Calculated properties

At the RPBE//r2SCAN+rVV10 level, the reaction O-SiMe2(NMe2)* + H → O-SiMe2(NMeCH2)* + H2 (hydrogen abstraction by a radical; following O-H* + SiMe2(NMe2)2 → O-SiMe2(NMe2)* + HNMe2; the grafted Si is bonded to one O of the surface) on α-cristobalite SiO2(101) with 4.9 single silanols per nm² (1.63 nm² cell) (remark: not checked against measurements) shows a reactant adsorption energy (negative if bound) of 0.08 eV, a reaction energy from separated reactants to separated products of -0.51 eV, a reaction energy ΔE, separated reactants → adsorbed products (before desorption) of -0.51 eV and a desorption energy E_des (gaseous product) of 0.00 eV.

At the HSE06-D3(BJ)//r2SCAN+rVV10 with a CCSD(T) cluster correction level, the etch step (*Si)2(*SiCl)Si• + CH2F2(g) → (*Si)2(*SiCl)SiF + CH2F(g) (the dangling bond taking F from CH2F2) on (2×1)-reconstructed Si(100) surface with each dimer atom capped by a single Cl (A_cell = 1.18 nm²) (remark: not checked against measurements) shows an E_ads of the reactant (negative if bound) of -0.17 eV, a reaction energy from separated reactants to separated products of -0.54 eV, an energy of the adsorbed products relative to the separated reactants of -0.66 eV and a desorption energy E_des of the volatile product of 0.12 eV.